Computed values

a single In adatom on Co(0001) by RPBE => closest Co separation at the diffusion saddle point (lowest-barrier hop) 2.73 Å, transition-state height above the clean surface's topmost atom, for the lowest-barrier hop 2.40 Å, Bader charge at the transition state of the lowest-barrier hop 0.36 e, magnitude of the adatom's Hirshfeld magnetic moment (spin only) at the easiest hop's transition state 0.13 Bohr magnetons